Computed values

We ran r2SCAN+D3(BJ) on an ultrathin sheet of Al2SeS and found that its IP is 6.33 eV.
When a neutral C vacancy (site 2 of 2) in hexagonal SnC [No. 186] (32-atom cell) is calculated with PBE+D3(BJ), the theoretical E_LUMO − E_HOMO is 0.000 eV.
When hexagonal CuZn3 [No. 194] is calculated with PET-OMAD-S (machine-learned potential), the cell volume per atom is 12.9 Å³/atom.
In experiments on bulk LiInTe2 (chalcopyrite, I-42d), the band gap is 1.46 eV. When the (110) surface of chalcopyrite LiInTe2 (6.9 Å film) is calculated with HSE, the theoretical E_g is 2.43 eV.
When the (11-20) surface of PbSiC2 [R3m] (6.8 Å film) is calculated with HSE06@PBE (remark: doubtful: the step to a band edge, which was taken from another method's bands, may not hold here), the theoretical E_g is 0.32 eV.
Measurements on AlN (P63mc) find an electron affinity of 1.9 eV. We ran revPBE+D3 on the (10-10) surface of layered hexagonal AlN [No. 194] (8.6 Å film) and found that its EA is 2.81 eV.
When monoclinic Sc4In2GaAlN8 [No. 8] is calculated with PET-MAD-S 1.6+D3(BJ) (machine-learned potential), the Hill shear modulus is 135.3 GPa, the Hill Young's modulus E_H is 336.1 GPa, the highest Gamma-point phonon wavenumber of the calculated cell is 711.2 1/cm, the ΔE_mix vs. Cm Sc4In3AlN8 and Cm Sc4Ga3AlN8 is 6.565 meV per atom, the Poisson's ratio (Hill) is 0.242 and the longitudinal acoustic velocity (polycrystalline average) is 8.199 km/s.
We ran LDA on rhombohedral NiS and found that its DOS within ~0.4 eV of E_F is 0.487 states/eV per atom.